First-principles data

CsBe4P3 (space group P4/mmm), [100] axis strained by +2%, remaining dimensions unchanged / HSE06 hybrid DFT / computed band-gap energy: 1.4 eV
Na4Ca4AsP3 (space group P-43m) / GW (G₀W₀@PBE) / computed band-gap energy: 2.6 eV